First-principles data

Crystal & Case & Functional & Remark & TS energy relative to separated reactants [eV] & Reaction barrier from the adsorbed state [eV] \\
\hline
amorphous HfO$_{2}$ surface with an OH density of 6.7 nm⁻² & reaction O-[C3H7Cl2Si]* + Hf(NMe2)4 → O-Hf(NMe2)3* + [C3H7Cl2Si]NMe2* (Hf(NMe2)4 = tetrakis(dimethylamido)hafnium) at a full inhibitor layer of trichloro(propyl)silane (bound by Si(nPr)Cl3 + H* → SiC3H7Cl2* + HCl; 2.5 per nm²), 1.19 nm² surface unit cell & rev-vdW-DF2//r2SCAN+rVV10 & not checked against measurements; one patch of a glass that a learned potential made & 1.95 & 2.71 \\